Simulation summary

compound & case & method & remark & longest Co-C bond length within the adsorbate [Å] \\
\hline
Co(iPr-dad) adsorbed on Co/Si-terminated CoSi(100) precovered with 15.4 Si per nm² & 1.56 nm² cell, iPr-dad: 1,4-diisopropyl-1,4-diazabutadiene & rev-vdW-DF2 & the surface itself rearranges; the layer rearranges into a higher form than its reference, and a lower one may exist; the layer is metastable & 2.12 \\